DFT results

Within RPBE//rev-vdW-DF2, the reaction Rh(acac)3* → Rh(CH3C(O)CHC(CH2)O)(acac)2* + H* on Rh(211) precovered with 5.6 NH per nm² (1.78 nm² cell, acac: acetylacetonate) (remark: the reactant is unbound in this method, so this means little) is found to have an activation barrier from the adsorbed reactant of 1.37 eV.

Within rev-vdW-DF2, the reaction Ru(cymene)(chd)* → Ru(chd)* + cymene* on Ru(10-15) precovered with 0.6 cymene per nm² (1.69 nm² cell, chd: 1,3-cyclohexadiene, cymene: p-cymene) (remark: this method missed its lab check on clean surfaces' barriers; an adsorbate's ring lies on the surface, and has nearly left its metal; it may split as it lands; the barrier may be far too high, as the path may not begin at the reactant's lowest pose; the search may have missed a lower arrangement of the layer) is found to have an activation barrier from the adsorbed reactant of 0.81 eV.

the splitting of surface-bound HI into hydrogen and iodine adatoms on the (110) face of molybdenum precovered with 10.7 fluorine atoms per square nanometer (cell cross-section 1.12 nm^2) was studied in optB88-vdW//rev-vdW-DF2 (remark: the same calculation in rev-vdW-DF2 missed its lab check on clean surfaces' barriers; an adsorbed state may be short-lived; the layer has a lower arrangement that the search missed; the layer rearranges into a higher form than its reference, and a lower one may exist; the saddle is mainly another motion than the bond's breaking; the top lies below the separated reactants or products), where its activation barrier from the adsorbed reactant equals -0.01 eV.

the reaction Ni(CH2CHCH2)(Cp)* → Ni(Cp)* + CH2CHCH2* on Si-terminated NiSi2(111) precovered with 5.2 I per nm² (cell cross-section 1.15 nm^2) was studied in RPBE//rev-vdW-DF2 (remark: the reactant is unbound in this method, so this means little), where its activation barrier from the adsorbed reactant equals 0.71 eV.

Within rev-vdW-DF2, H transfer to the surface (SiH2I2* → SiHI2* + H*) on the Si-terminated CoSi2(111) slab with a preadsorbed I layer of 6.3 atoms nm⁻² (cell cross-section 1.12 nm^2) (remark: this method missed its lab check on clean surfaces' barriers; the layer has a lower arrangement that the search missed) is found to have an activation barrier from the adsorbed reactant of 0.91 eV and an energy of the transition state relative to the gas-phase reactant of 0.39 eV.

Within rev-vdW-DF2, the surface step Mo(C6H6)(ads) → Mo(ads) + C6H6(ads) on Mo5Si3(110) with Si termination (remark: this method missed its lab check; only an estimate, as no saddle converged) is found to have an activation barrier from the adsorbed reactant of 2.54 eV.

isomerization of the cyclic adsorbate cyclo[CCCHCH2CHCCHCH]* to ring-opened CCHCH2CHCCHCHC* on Pt(111) was studied in RPBE//rev-vdW-DF2, where its activation barrier from the adsorbed reactant equals 0.97 eV.

the reaction Zr(CH3CH(CH2)CH3)Br3* → ZrBr3* + CH3CH(CH2)CH3* on Al-terminated D023-ZrAl3(110) was studied in RPBE//rev-vdW-DF2, where its activation barrier from the adsorbed reactant equals 0.37 eV.